SnReS2Se2 in C2/m by DFT-LDA → calculated energy band gap 0.0 eV
monoclinic Mn5Co3B8 in #8 by r²SCAN → calculated energy band gap 0.0 eV
cubic HfPdNiAl in #216 by MS-PBEl → calculated energy band gap 0.0 eV
trigonal Li3LuAs2 in #164 by GGA-PBEsol → calculated energy band gap 0.0 eV
TaWCo6 in Pmm2, +2% biaxial strain in the (001) plane by HSE → calculated energy band gap 0.0 eV
orthorhombic TiTaCo2Al4 in #25, +1.5% biaxial strain in the (010) plane by vdW-DF-C09 → calculated energy band gap 0.0 eV
BeSe2 in Pa-3, at 2 GPa by M05 → calculated energy band gap 2.3 eV
tetragonal Ta5Ni in #123 by WC → calculated energy band gap 0.0 eV
orthorhombic RbKC2O2 in #63, +1.5% uniaxial strain along [010] by HSE → calculated energy band gap 3.4 eV
rhombohedral ordered Cd0.25Hg0.75S in #160, -1.2% uniaxial strain along [11-20] by GGA-PBEsol → calculated energy band gap 0.0 eV
triclinic C8H10N2O6 in #1, at 3 GPa by r2SCAN+rVV10 → calculated energy band gap 2.4 eV
LaCuO3 in R-3c by optB86b-vdW → calculated energy band gap 0.0 eV
AgSnAs in C2 by DFT-LDA → calculated energy band gap 0.0 eV
tetragonal Ni5GaP in #123, -2% biaxial strain in the (100) plane by HSE03 → calculated energy band gap 0.0 eV
monoclinic ReAu3Cu in #15 by HSE → calculated energy band gap 0.0 eV
triclinic Cu4ZnCdSi2S4Se4 in #1, -1% uniaxial strain along [010] by GGA-PBEsol → calculated energy band gap 0.7 eV
triclinic Ag4Tl4S6TeSe in #1, +3.6% uniaxial strain along [001] by HSE → calculated energy band gap 0.3 eV
WPt2Co in Cmcm, at 4 GPa by PBEsol+DMFT → calculated energy band gap 0.0 eV
rhombohedral Hf2V3Co in #166, at 5 GPa by GGA-PBEsol → calculated energy band gap 0.0 eV
V5Mo4 in P-3m1 by HSE → calculated energy band gap 0.0 eV
trigonal Pb5SnSe6 in #164, +1% uniaxial strain along [0001] by r²SCAN → calculated energy band gap 0.4 eV
orthorhombic Mg2VO3 in #71, +2% uniaxial strain along [010], other dimensions held by r²SCAN → calculated energy band gap 2.0 eV
rhombohedral Ca2MnBr6 in #148 by evGW@r2SCAN → calculated energy band gap 6.8 eV
CuAl2O4 spinel, -0.5% uniaxial strain along [001] by GGA-PBEsol → calculated energy band gap 0.0 eV
rhombohedral K2ScTlF6 in #146 by r²SCAN → calculated energy band gap 5.1 eV
monoclinic MgGaF5 in #15, -3.6% biaxial strain in the (100) plane by GLLB-SC → calculated energy band gap 9.9 eV
trigonal RbMgBiCl6 in #149 by GGA-PBEsol → calculated energy band gap 3.9 eV
tetragonal Hg2GePbP4 in #82 by r²SCAN → calculated energy band gap 0.0 eV
trigonal AuNi2InSn4 in #164, +1% biaxial strain in the (11-20) plane, other dimensions held by HSE12 → calculated energy band gap 0.0 eV
tetragonal WMnAs in #129 by vdW-DF2 (remark: not the ground state) → calculated energy band gap 0.0 eV
C3H9IPb in P21/m by HSE06+D3(BJ) → calculated energy band gap 3.9 eV
monoclinic KRb2Ag3O6 in #12, C2/m order with 67% unlike pairs by DD-r2SCANH → calculated energy band gap 2.9 eV